First-principles data

According to rev-vdW-DF2, the reaction H2* + O* → OH* + H* on Ru(10-11) (remark: this method missed its lab check) has a barrier height from the separately adsorbed reactants of 1.03 eV.
According to ωB97M-V//ωB97X-D3(BJ), WOCl₄(C₂H₄)⁺(g) dissociating from its rearranged geometry to WCl₄(C₂H₄)(g) and O⁺(g) (remark: not checked against measurements; a ground state's spin is unsure) has a fragmentation energy at 0 K of 10.03 eV.
According to scalar-relativistic ωB97M-V, an isolated pair of neutral Li and Be atoms (lowest electronic state found, relative to the separate atoms) (remark: not checked against measurements) has an interatomic potential at 1.2 Å of 5.800 eV, an interatomic potential at 1.3 Å of 4.422 eV, an interatomic potential at 1.4 Å of 3.299 eV, an interatomic potential at 1.5 Å of 2.410 eV, an interatomic potential at 1.6 Å of 1.727 eV and an interatomic potential at 1.8 Å of 0.853 eV.
At the r2SCAN+rVV10 level, the reaction Et2S → C4H9S* + H* (by C-H scission; Et2S = diethyl sulfide) on bare Cu(111) (0.88 nm² cell) shows a dTS(C–H) of the bond cleaved in the reaction of 1.67 angstrom, a lower limit on the imaginary-mode wavenumber at the TS of 970 cm⁻¹ and a zero-point vibrational energy (ZPVE) correction to the transition-state energy vs separated reactants of -0.21 eV.
At the r2SCAN level, layered hexagonal (held flat) AlN with B on 4.17% of the cation sites (clamped to the wurtzite phase's (0001) plane at +3% biaxial strain, one quasi-random Al46B2N48 cell) (remark: the same calculation in HSE06 missed its lab check) shows a calculated bandgap (counting any defect levels) of 3.86 eV.
According to r2SCAN+rVV10, the reaction RuCp2 → Ru(C5H5)* + C5H5* (RuCp2 = bis(cyclopentadienyl)ruthenium) on amorphous HfO2 with 6.7 OH per nm² (1.19 nm² cell) (remark: this method missed its lab check on barriers; a higher saddle may lie on the way; a lower path may exist; crowded by its periodic images; one patch of a glass that a learned potential made; the saddle covers only part of the step; the saddle may be that of another motion) has a reaction barrier from the adsorbed state of 2.75 eV and an energy of the transition state with respect to the separated reactants of 1.67 eV.
According to transition-state theory on r2SCAN+rVV10 (no better than guessing on published processes), the initial uptake of MoCl5 after the inhibitor 3-hexyne (100 Pa; a full layer wherever it stays) on bare Mo(110) surface relative to amorphous SiO₂ with 4.1 OH nm⁻² (10 Pa precursor partial pressure) (remark: this method missed its lab check on sticking probabilities; first steps on ideal surfaces, not a film's selectivity; one patch of a glass that a learned potential made; the limits are for a further step that takes 1 s or no time; the slab has a lower form; this approach missed its lab check on selectivity; uptake on Mo(110) is rough; uptake on SiO2 may be too low) has a lower bound on the uptake rate on Mo(110) relative to that on SiO₂ at 400 °C, as log10 of -0.6, a lower bound on the uptake rate on Mo(110) relative to that on SiO₂ at 550 °C, as log10 of -3.0, a log10(uptake rate on Mo(110) / uptake rate on SiO₂) at 400 °C, upper limit of 1.8 and a log10(uptake rate on Mo(110) / uptake rate on SiO₂) at 550 °C, upper limit of 2.2.
At the B2GP-PLYP-D3(BJ)//ωB97X-D3(BJ) level, gaseous GaClBr (name: bromochlorogallium) (remark: not checked against measurements) shows an IE_v of 9.03 eV, an adiabatic IP of 7.94 eV, a VEA of 2.39 eV, an adiabatic EA of 3.05 eV and a vertical electron detachment energy of the anion of 3.60 eV.
At the HSE06 on r2SCAN geometries level, an O atom (bonded to 3 Ga; 3.83 Å from the defect) at interstitial H (charge -1; as a hydroxyl; nearest metals Zn at 2.3 Å, Ga at 2.4 Å, Ga at 2.4 Å, In at 2.8 Å and In at 2.9 Å) in amorphous InGaZnO_x (In/Ga/Zn molar ratio 2/2/1) (remark: such values missed their lab check; a learned potential made the glass; it may ionize in a larger cell; metals trap two of the electrons, and in HSE06 such forms are almost never as stable as charge +1) shows a C_Q(¹⁷O) of 4.95 MHz.
According to r2SCAN on r2SCAN+rVV10 geometries, Al in place of Zr at the 180° domain wall on (100) in polar orthorhombic (Pca21) ZrO2 (with the tetragonal pattern reversed and the polar layers in register, charge -1, defect at (0, 0, 0) of the non-polar parent's cell, one defect per 51 Å² of wall, wall moving with oxygen crossing the cation plane) (remark: not checked against measurements; the wall slides freely from some places; uncorrected for its images' field, which can attract the wall) has an overall energy barrier for the domain wall to pass the defect, easier direction of 0.300 eV and an Ea for domain-wall motion past the defect (overall, hard direction) of 0.462 eV.
According to r2SCAN, an O atom (bonded to 3 In and 1 Zn; 3.52 Å from the defect) at an O vacancy (charge +2; the missing O was bonded to 1 In and 2 Ga; nearest metals In at 2.0 Å, Ga at 2.6 Å, Ga at 2.7 Å, Zn at 3.1 Å and Zn at 3.3 Å) in amorphous InGaZnO_x (In/Ga/Zn molar ratio 2/1/1) (remark: such values missed their lab check; a learned potential made the glass) has a C_Q(¹⁷O) of 1.65 MHz and a η (EFG) of 0.33.
According to HSE06, a carbon–hydrogen defect pair (C_O–Hᵢ) in alpha-quartz silica (P3₂21, trigonal) (charge 0, spin 1/2, about C1 symmetry, nucleus: O with 2 Si at 1.61 to 1.62 Å, 2.79 Å from the atom with the most spin) has a ¹⁷O Fermi contact term of -3.28 MHz, an axial component of the ¹⁷O hyperfine tensor, (A∥ − A_iso)/2 of -3.53 MHz, a CQ(¹⁷O) of -5.08 MHz, a quadrupole asymmetry parameter of 0.25, a ∫(ρ↑ − ρ↓) dV over the atom's Voronoi cell of 0.020 electrons and a Ns↑ − Ns↓ in the atom's PAW sphere of 0.001 electrons.